Computed values

1. substitutional Sc at the Ti site 4.2 Å below the Al-terminated γ-TiAl(110) surface, indices in the basis of the four-atom cell's lattice vectors: rev-vdW-DF2 (remark: this method missed its lab check on pure metals) substitution energy (Sc taken from solid Sc, Ti returned to solid Ti) 0.22 eV
2. one gallium atom incorporated on the silicon sublattice of Ti5Si3 at 2.6 Å below the Si/Ti-terminated (0001) face: rev-vdW-DF2 (remark: this method missed its lab check on pure metals) substitution energy (Ga taken from gaseous GaH3 minus 3/2 H2, Si returned to solid Si) -0.68 eV, segregation energy (from the like site 5.1 Å deep, negative if this site is favored) -0.03 eV
3. substitutional In at the Zr site 1.1 Å below the Si-terminated ZrSi2(021) surface, unit-cell axes c < a < b, In not retained on the lattice site: r2SCAN+rVV10 on rescaled rev-vdW-DF2 geometries (remark: the same calculation in rev-vdW-DF2 missed its lab check on pure metals) substitution energy (In taken from gaseous InH3 minus 3/2 H2, Zr returned to solid Zr) 0.83 eV
4. single Br impurity on a subsurface Ni site 1.7 Å deep in ferromagnetic Ni(100), Br moves off-site on relaxation: RPBE on rescaled rev-vdW-DF2 geometries (remark: the same calculation in rev-vdW-DF2 missed its lab check on pure metals; metastable, as the impurity lies over 1 eV lower away from the site) substitution energy (Br taken from gaseous HBr minus ½ H2, Ni returned to ferromagnetic solid Ni) 3.05 eV, segregation energy (from the like site 5.2 Å deep, negative if this site is favored) -0.12 eV